We ran GW (G0W0 from PBE) on rhombohedral Al2PAs (R3m) (biaxially strained by +1.5% in the (0001) plane) and found that its theoretical direct gap E_g,dir is 2.812 eV. When trigonal MgGeN2 (P3m1) (biaxially strained by -0.5% in the (0001) plane) is calculated with PBEsol, the total energy per atom referenced to zero strain is 0.661 meV atom⁻¹ and the average in-plane stress (σ_xx + σ_yy)/2 (tensile > 0) is -1.621 GPa. When BiSc3N4 (C2/m) (on the lattice of YSc3N4) is calculated with PBEsol, the CBM effective mass is 0.52 m_0. We ran PBEsol on BaCuHfO4 (I4mm) (at 8 GPa) and found that its cell volume per atom is 12.5 Å^3/atom. When cubic NiCoSi (F-43m) (fixed PtNiSi cell) is calculated with PW91, the theoretical bandgap is 0.00 eV. When trigonal HgMgSe2 (P3m1) (uniaxial [1-100] strain of -0.75%) is calculated with SevenNet-l3i5 (machine-learned potential) (remark: without LO-TO splitting), the highest optical phonon frequency at Γ is 252 cm⁻¹. We ran PBE+U on monoclinic VLa2NaO6 (C2/m) and found that its magnetization M is 0.00 μB/atom. When AlLuO3 (P3m1) is calculated with r2SCAN (remark: doubtful: it includes the strain energy of another functional's geometry), the enthalpy of formation is -3.28 eV atom⁻¹.